Calculations on monoclinic Y4Mg3Si2 (space group P2/m) with DFT-r2SCAN yield an E_form of -0.38 eV atom⁻¹.
With DFT-r2SCAN, we obtain for orthorhombic ScZrFe2RuAl (space group Cmc2_1) a V/N of 15.7 Å³ per atom.
Calculations on ScGaAl2N4 (space group Cmc21) with DFT-HSE06 yield a calculated energy gap of 4.69 eV.
Calculations on the (001) facet of monoclinic NaCuReCl6 (space group P2_1) (slab: large) with the study of adsorption in HSE06 (starting from r2SCAN+rVV10's structures) yield a ΔE_ads(CO) at the HSE06 level of -0.69 eV.
Calculations on the (001) facet of monoclinic ZnHPTeO6 (space group P2_1) with r2SCAN+rVV10 yield an ionization energy of 6.59 eV.
With DFT-r2SCAN, we obtain for the (102) facet of gadolinite-(Y) (Y2Be2FeSi2O10) a specific surface energy of 1.40 J/m^2.
With DFT-r2SCAN, we obtain for trigonal Sr3CuMgP2F3 (space group P-3m1) a magnetic moment of 0.00 μB per atom.
With r2SCAN+rVV10, we obtain for Lu3CuS5 (space group P2/m) a magnetic moment of 0.00 μB per atom.
Calculations on SrCu4Al (space group Cmmm) with DFT-r2SCAN yield a calculated density of 6.22 g cm⁻³, a cohesive energy of the solid of 3.63 eV atom⁻¹ and a DOS at the Fermi level of 0.448 per eV per atom.
Calculations on tetragonal TiNi5Te2 (space group I4/mmm) with DFT-r2SCAN yield a modulus of rigidity (G) of 30 GPa and an elastic modulus (E) of 70 GPa.
Calculations on Tl2Zn3S4 (space group C222) with DFT-r2SCAN yield a calculated density of 5.93 g cm⁻³ and a cohesive energy of the solid of 2.95 eV atom⁻¹.
Calculations on H_{i} in orthorhombic OsBeSi (space group Pnma) with DFT-r2SCAN yield a single-atom hydrogen binding energy in the host of -1.53 eV, a ΔV on adding one H atom of 3.6 Å3 and a change in total cell magnetisation on addition of one hydrogen atom of 0.00 Bohr magnetons.
With DFT-r2SCAN, we obtain for the (10-10) facet of hexagonal Tc3Ge (space group P6_3/mmc) a work function Φ of 4.59 eV.
Calculations on the (11-20) facet of rhombohedral RbReF6 (space group R-3) with the study of adsorption in HSE06 (starting from r2SCAN's structures) yield a hybrid-DFT (HSE06) adsorption energy for *H of -0.54 eV.
Calculations on monoclinic Li4BiTa2SbO12 (space group Pc) with r2SCAN+rVV10 yield a magnetic moment of 0.00 μB per atom.
With r2SCANh, we obtain for Li4Ta7PoO22 (space group P1) a magnetic moment of 0.00 μB per atom.
With RPBE, we obtain for the (001) facet of orthorhombic Ta7WSi16 (space group P222) a RPBE-calculated nitrogen adsorption energy ΔE_N* of -1.35 eV.
Calculations on orthorhombic Ni11Ir24In (space group Pmmm) with DFT-r2SCAN yield a calculated energy gap of 0.00 eV.
With DD-r2SCANH with spin-orbit coupling, we obtain for AlGeS (space group R-3m) a lowest direct band-to-band transition energy minus band gap in DD-r2SCANH of 0.28 eV.
Calculations on tetragonal La2SnO2 (space group I4/mmm) with r2SCAN+rVV10 yield a V/N of 23.6 Å³ per atom.
Calculations on ZrTiIn2 (space group I4/mmm) with DFT-r2SCAN yield a weighted surface energy of the Wulff shape of 1.24 J/m^2, an equilibrium crystal shape (ECS) flatness of 1, an elongation of the equilibrium crystal shape of 1.22, an equilibrium morphology sphericity of 0.91 and a formation energy of a 5-nanometer particle of -0.135 eV atom⁻¹.
Calculations on trigonal HfRh2Pt6 (space group P-31m) with DFT-r2SCAN yield an E_form of -0.44 eV atom⁻¹.
With DFT-r2SCAN, we obtain for orthorhombic NaLaTa2O7 (space group Imma) a calculated density of 7.21 g cm⁻³, a decomposition energy ΔE_d (compound minus competing phases) of 38 meV atom⁻¹ and a cohesive energy of the solid of 6.91 eV atom⁻¹.
With DFT-HSE06, we obtain for monoclinic Ta2Te2O11 (space group C2/c) a calculated smallest direct gap of 2.98 eV.